Simulation summary

DFT (PBEsol) predicts that strontium indium tin oxide (SrIn₂SnO₆) (No. 148) ((0001) in-plane biaxial strain of -0.5%) has a conduction-band effective mass of 0.33 m₀.
r2SCAN meta-GGA gives Ga2BNP2 (Cm) a conduction-band effective mass of 0.34 m₀.
TASK gives PbZn₂Se₂Te (No. 156) a conduction-band effective mass of 0.90 m₀.
r2SCAN+D3(BJ) predicts that C₃H₁₂AlN (No. 160) ((11-20) in-plane biaxial strain of +1.2%) has a conduction-band effective mass of 1.60 m₀.
MS2 predicts that HfTeSe₄ (No. 12) has a conduction-band effective mass of 0.14 m₀.
rVV10 gives ScSbSe3 (P21/m) (+0.8% biaxial strain in the (001) plane) a conduction-band effective mass of 0.64 m₀.
DFT (PBEsol) predicts that francium antimonide (Fr₂Sb₃) (No. 69) (remark: doubtful: the gap is so narrow that the bands may be inverted) has a conduction-band effective mass of 0.48 m₀.
DFT (PBEsol) gives TlMgSbBr₆ (No. 149) a conduction-band effective mass of 1.01 m₀.
DFT (PBEsol) predicts that calcium metavanadate (No. 12) (-0.5% strain applied along the [010] axis) (remark: doubtful) has a conduction-band effective mass of 4.62 m₀.
r2SCAN+SOC gives cesium indium bromide (Cs₂InBr₅) (No. 123) a conduction-band effective mass of 0.53 m₀.
PBEsol+D3 predicts that β-acetonitrile (MeCN) (No. 36) (1 GPa) has a conduction-band effective mass of 1.26 m₀.
rVV10 predicts that C₆H₁₈Si₂Po (No. 15) has a conduction-band effective mass of 0.47 m₀.
HLE17 predicts that cesium palladium oxide (Cs₂PdO₂) (No. 71) has a conduction-band effective mass of 1.72 m₀.
HSE06 hybrid DFT gives CsCrS₂O₈ (No. 147) (remark: doubtful) a conduction-band effective mass of 6.56 m₀.
EV93 gives MgScAlHfO₆ (No. 146) (keeping the MgAlGaHfO₆ lattice) a conduction-band effective mass of 2.06 m₀.
DFT (PBEsol) predicts that lead zinc oxide (PbZn₇O₈) (No. 156) (+4.5% biaxial strain in (0001), no Poisson relaxation) has a conduction-band effective mass of 0.53 m₀.
r2SCAN meta-GGA predicts that CaGe4O9 (C2) (+1% biaxial strain in the (010) plane, other dimensions held) has a conduction-band effective mass of 0.35 m₀.
r2SCAN meta-GGA predicts that Ag₂CdGeSSe₃ (No. 8) has a conduction-band effective mass of 0.08 m₀.
vdW-DF-C09 predicts that α-tungsten hexachloride (6 GPa) has a conduction-band effective mass of 0.83 m₀.
SCAN gives LiSeAsS (No. 8) ((100) in-plane biaxial strain of -0.5%) (remark: doubtful) a conduction-band effective mass of 0.11 m₀.
DFT (PBEsol) predicts that HgCd₄SSe₄ (No. 160) (keeping the HgZn₄SSe₄ lattice) (remark: doubtful: the gap is so narrow that the bands may be inverted) has a conduction-band effective mass of 0.04 m₀.
r2SCAN meta-GGA gives K₂PbSnGeS₄ (No. 8) a conduction-band effective mass of 0.43 m₀.
r2SCAN meta-GGA predicts that Sc3GaAl4N8 (Cm) (-1% biaxial strain in the (010) plane) has a conduction-band effective mass of 0.35 m₀.
mBJ gives CaPdO3 (P63/mmc) a conduction-band effective mass of 1.28 m₀.
r2SCAN+D3(BJ) predicts that C₁₁H₂₀N₂S₃ (No. 1) (remark: doubtful) has a conduction-band effective mass of 5.20 m₀.
HSE06 hybrid DFT predicts that HgGaSbS (No. 160) (remark: doubtful: the gap is so narrow that the bands may be inverted) has a conduction-band effective mass of 0.05 m₀.
r2SCAN meta-GGA predicts that Rb2LiAsF6 (Fm-3m) (-2.4% uniaxial strain along [001]) (remark: doubtful) has a conduction-band effective mass of 1.44 m₀.
r2SCAN+D3(BJ)-ATM gives dibarium trisilicate (No. 4) ((001) in-plane biaxial strain of +1.5%) a conduction-band effective mass of 0.47 m₀.
DFT (PBEsol) predicts that Al5As3Se3 (Pmm2) (at 1 GPa) has a conduction-band effective mass of 0.30 m₀.
r2SCAN+rVV10 predicts that magnesium lead oxide (MgPb₅O₆) (No. 99) (3 GPa) has a conduction-band effective mass of 0.32 m₀.
rVV10 predicts that CI3F (Pnma) (at 1.5 GPa) (remark: doubtful) has a conduction-band effective mass of 1.36 m₀.
DFT (PBEsol) predicts that lanthanum yttrium indium sulfide (La₂YIn₃S₆) (No. 12) ((010) in-plane biaxial strain of +2.25%) has a conduction-band effective mass of 0.80 m₀.